{"compound": "amorphous SiO2 film surface with an areal OH density of 4.1/nm²", "system": "reaction [CH3O3S]* + Ru(tmm)(CO)3 → [CH3O3S]Ru(tmm)(CO)2* + CO (Ru(tmm)(CO)3 = tricarbonyl(trimethylenemethane)ruthenium) at a full inhibitor layer of methanesulfonic acid (bound by MeSO3H + OH* → CH3SO3* + H2O; 3.4 per nm²), at a gas pressure of 10 Pa, in a 1.45 nm² simulation cell", "method": "transition-state theory on HSE06-D3(BJ)//r²SCAN+rVV10", "remark": "not checked against measurements; from a constrained structure, not a true saddle; one patch of a glass that a learned potential made; the slab has a lower form; with estimated vibrations", "log10 of the net rate per site in s⁻¹, ignoring competing reactions (150 °C)": -23.3, "log10 of the net rate per site in s⁻¹, ignoring competing reactions (250 °C)": -19.2, "log10 of the net rate per site in s⁻¹, ignoring competing reactions (350 °C)": -16.4}
{"compound": "o-hafnium oxide", "space_group": "Pca2_1", "system": "boron substitutional on oxygen (BO), at the 4a Wyckoff position with 3 Hf + 1 O neighbours, average distance 2.21 Å", "method": "r²SCAN", "distance from the B atom to its nearest neighbour, O (charge -1) [Å]": 1.58, "displacement of the B atom from the lattice site (charge -1) [Å]": 0.99, "distance from the B atom to its nearest neighbour, Hf (charge -3) [Å]": 2.11, "displacement of the B atom from the lattice site (charge -3) [Å]": 0.38}
{"compound": "MoO2F* dissociation to MoO2* + F* on Si/Mo(110) with 16.9 Si atoms/nm²", "system": "surface cell area 1.12 nm²", "method": "optB88-vdW//rev-vdW-DF2", "remark": "the same calculation in rev-vdW-DF2 missed its lab check on clean surfaces' barriers; the surface itself rearranges; the layer rearranges into a higher form than its reference, and a lower one may exist; an adsorbed state may be short-lived; the barrier may be too high, as the path starts above the reactants' lowest state", "activation barrier from the adsorbed reactant [eV]": 0.76}
{"compound": "clean m-ZrO2(-111)", "system": "N atom (in C2H6N; bonded to 2 C, and to Zr of the surface) of the adsorbed product of the step Hf(NMe2)4 → Hf(NMe2)3* + NMe2*, surface coverage 0.75 nm⁻²", "method": "r²SCAN ΔSCF on r²SCAN+rVV10 geometries", "remark": "its lab check passed, but had no case like this; the product may have lower forms", "core-level N 1s binding energy (from the vacuum level of the adsorbate-free surface, calibrated to one measured line) [eV]": 401.95}
{"compound": "gas-phase ion-pair formation e⁻ + BCl(NEt2) → B(NEt2)⁺ + Cl⁻ + e⁻", "method": "ωB97M-V//ωB97X-D3(BJ)", "remark": "not checked against measurements", "thermochemical threshold energy at 0 K [eV]": 8.09}
{"compound": "bare Si(100) in the p(2×2) buckled-dimer reconstruction", "system": "surface Si atom (bonded to 3 Si, and to Cl of the adsorbate; 0.3 Å below the adsorbate-free surface's top heavy atom) beside reacted SiHCl3 (split into Cl2HSi (on Si) and Cl (on Si)), surface coverage 0.85 nm⁻²", "method": "PBEsol ΔSCF on r²SCAN+rVV10 geometries", "remark": "its lab check passed, but had no case like this; other products may be lower", "core-level Si 2p3/2 binding energy (from the vacuum level of the adsorbate-free surface, calibrated to one measured line) [eV]": 105.13, "core-level Si 2p3/2 binding-energy shift (relative to the substrate's own line) [eV]": 0.79}
{"compound": "ZB AlN containing 41.7% indium (cation basis)", "system": "fully relaxed, single Al28In20N48 SQS", "method": "HSE06 on r²SCAN+rVV10 geometries", "remark": "not checked against measurements", "highest filled level relative to the wurtzite phase's (aligned at the anions) [eV]": 0.06, "lowest empty level relative to the wurtzite phase's (aligned at the anions) [eV]": -0.17}
{"compound": "SiCl4/GaN(0001) with NH2 and NH3 on the top-layer Ga atoms in a 3:1 ratio", "system": "coverage 0.95 per nm², reacted: split into SiNH2Cl3 (with NH2 from the surface, unbound) and Cl (on Ga), 1 Si-Cl bond opened", "method": "rev-vdW-DF2//r²SCAN+rVV10", "remark": "not checked against measurements; the slab has an unscreened polarization field; other products may be lower", "reactive adsorption energy from the gas (negative if exothermic) [eV]": -1.47}
{"compound": "RbIn4", "space_group": "I4/mmm", "system": "cell and coordinates from the r²SCAN meta-GGA", "method": "r²SCAN + Boltzmann transport with a constant mean free path", "remark": "not checked against measurements", "transverse orbital magnetoresistance Δρ/ρ (averaged over three axes, with field times mean free path at 100 T nm) [%]": 3.6, "transverse orbital magnetoresistance Δρ/ρ (averaged over three axes, with field times mean free path at 1000 T nm) [%]": 87, "longitudinal orbital magnetoresistance Δρ/ρ (averaged over three axes, with field times mean free path at 100 T nm) [%]": 1.3, "longitudinal orbital magnetoresistance Δρ/ρ (averaged over three axes, with field times mean free path at 1000 T nm) [%]": 19}
{"compound": "low-density amorphous InGaZnO4 (5.24 g/cm³)", "system": "O atom (bonded to 2 Ga and 1 Zn; 2.99 Å from the defect) at an O vacancy (charge +2; the missing O was bonded to 1 In, 1 Ga and 1 Zn; nearest metals Zn at 2.2 Å, Ga at 3.0 Å, Zn at 3.4 Å, In at 3.4 Å and Zn at 3.4 Å)", "method": "HSE06 on r²SCAN geometries", "remark": "such values missed their lab check; a learned potential made the glass; the structure isn't a minimum in HSE06; includes a lasting rearrangement of the glass", "quadrupole coupling C_Q of ¹⁷O [MHz]": 6.50}
{"compound": "O at the [0001] Σ13 (31-40) symmetric tilt grain boundary in hcp Ru", "system": "one impurity atom per 0.83 nm²", "method": "r²SCAN", "remark": "not checked against measurements; the host has moments that may be an artifact", "free-surface segregation energy from an interstitial site in bulk Ru (negative if bound) (solute left where the cleavage finds it) [eV]": -4.04}
{"compound": "single N-for-O substitution in an amorphous oxide with cation composition In:Ga:Zn = 1:1:2", "system": "on a fourfold O site with Zn (1.97, 2.07 Å) and In (2.13, 2.29 Å) neighbors in the pristine host, Fermi energy at the conduction band edge, with respect to ½N2 and ½O2", "method": "HSE06 (relaxed in HSE06)", "remark": "a learned potential made the glass; not checked against measurements, and a related check on crystals missed; one site in one model", "formation energy (charge +1) [eV]": 6.00, "formation energy (charge 0) [eV]": 4.87, "formation energy (charge -1) [eV]": 3.83}
{"compound": "intergranular diffusion of Cd along the Σ9 (221)[1-10] symmetric tilt boundary in fcc Cu", "method": "r²SCAN", "remark": "this method missed its lab check", "migration barrier of the pair of substitutional Cd and a vacancy on Cu sites (along [1-10]) [eV]": 0.80, "migration barrier of the pair of substitutional Cd and a vacancy on Cu sites (along [11-4]) [eV]": 1.30, "migration barrier of the Cd interstitial or interstitialcy (along [1-10]) [eV]": 0.53}
{"compound": "silver–tungsten neutral-atom pair in isolation", "system": "lowest electronic state found, unrestricted calculation", "method": "scalar-relativistic ωB97M-V", "remark": "unlike r2SCAN's", "net number of unpaired spins (0.4 Å apart)": 3}
{"compound": "V3PN", "space_group": "Cmcm", "method": "GGA-PBEsol", "remark": "not checked against measurements", "squared Drude plasma energy (along a) [eV²]": 14.9, "squared Drude plasma energy (along b) [eV²]": 8.58, "squared Drude plasma energy (along c) [eV²]": 17.5}
{"compound": "surface reaction PtCl2* → PtCl* + Cl* on the Si-terminated PtSi(011) surface (axes b < a < c)", "method": "RPBE//rev-vdW-DF2", "remark": "this method puts whole depositions too far uphill", "reaction energy (each species adsorbed separately) [eV]": -0.72}
{"compound": "amorphous SiO2 with one OH group per six Si atoms (Si36O75H6 model)", "system": "reaction Si-OH + NH3 → Si-NH2 + H2O of one molecule with one Si-OH bond, single site chosen for a low-energy product: bond length 1.62 Å, Si under attack bound to 4 O, departing O bound to 1 H and 1 Si with a bond angle of 114°", "method": "r²SCAN on r²SCAN+rVV10 geometries", "remark": "not checked against measurements; the glass is a bond-switching model; other bonds change too", "energy of the molecule beside the bond before it reacts (relative to the free gas and the empty glass) [eV]": -0.32}
{"compound": "the gas-phase reaction CoCp(CO) + Si(NH2)(OSiH3)3 → CoH(NHSi(OSiH3)3)Cp(CO)", "system": "second reactant: a molecular model of an amino group on oxide; surface modeled: silicon oxynitride", "method": "PW6B95-D3(BJ)//ωB97X-D3(BJ)", "remark": "not checked against measurements", "reaction enthalpy at 298 K [kJ/mol]": 40.3}
{"compound": "gaseous SiH2(NEt2)⁻", "system": "singlet, anion of: (diethylamido)dihydridosilicon", "method": "ωB97X-D3(BJ)", "shortest Si-H distance (center to ligand) [Å]": 1.539, "longest Si-H distance (center to ligand) [Å]": 1.560, "Si-N distance [Å]": 1.831, "H-Si-H angle [degrees]": 93, "smallest H-Si-N angle [degrees]": 99, "largest H-Si-N angle [degrees]": 100}
{"compound": "amorphous oxide with a metal composition of In:Ga:Zn = 1:1:4", "system": "Ga atom (bonded to 4 O; 3.70 Å from the defect) at an O vacancy holding one H (charge +1; as H on metal; the missing O was bonded to 1 In, 1 Ga and 1 Zn; nearest metals In at 1.8 Å, Zn at 2.5 Å, Ga at 2.6 Å, In at 3.2 Å and Zn at 3.4 Å)", "method": "r²SCAN", "remark": "such values missed their lab check; a learned potential made the glass", "quadrupole coupling C_Q of ⁷¹Ga [MHz]": 8.3, "field-gradient asymmetry η": 0.26}
{"compound": "a parallel bilayer of MoS2 sliding from AbA BcB to AbA CaC stacking", "system": "under a vertical pressure of 0.5 GPa, sites lettered from the bottom, anions in capitals", "method": "HSE06-D3(BJ) on r²SCAN+rVV10 geometries", "remark": "not checked against measurements", "change in the electrostatic potential step (vacuum above minus below) [mV]": 114.3, "switchable 2D polarization (half the magnitude of the change in the vertical dipole per area) [pC/m]": 0.506}
{"compound": "rhodium aluminide", "space_group": "Pm-3m", "system": "free-standing (110) slab, 0.63 nm thick,, 3-atomic-layer slab, ordered F adsorption on the top side at a coverage of 8 × 10¹⁴ atoms/cm², conduction along [001] at 300 K", "method": "RPBE on rescaled r²SCAN geometries", "remark": "not checked against measurements", "ballistic conductance per width (Fermi level shifted by -0.2 eV) [G₀/nm]": 5.81, "ballistic conductance per width (Fermi level shifted by -0.1 eV) [G₀/nm]": 5.41, "ballistic conductance per width (Fermi level shifted by +0.1 eV) [G₀/nm]": 5.27, "ballistic conductance per width (Fermi level shifted by +0.2 eV) [G₀/nm]": 4.99}
{"compound": "*Mo(NH)F5 → *Mo(HF)NF4 on β-Mo2N(001) (Mo/N termination)", "method": "harmonic transition-state theory on optB88-vdW//rev-vdW-DF2", "remark": "the same calculation in rev-vdW-DF2 missed its lab check on barriers; a lower path, on which other bonds change too, may exist", "log10 of the forward rate constant in s⁻¹ (200 °C)": -0.1, "log10 of the forward rate constant in s⁻¹ (300 °C)": 2.1, "log10 of the forward rate constant in s⁻¹ (400 °C)": 3.7, "log10 of the backward rate constant in s⁻¹ (300 °C)": 9.0}
{"compound": "wurtzite AlN doped with 8.33% Gd on the cation sites", "system": "(0001) thin film, -3% epitaxial strain, one Al44Gd4N48 SQS supercell, lowest unconstrained path found for ferroelectric switching of 48 f.u.", "method": "HSE06 on r²SCAN+rVV10 geometries", "remark": "not checked against measurements", "switching barrier [meV per formula unit]": 69.5}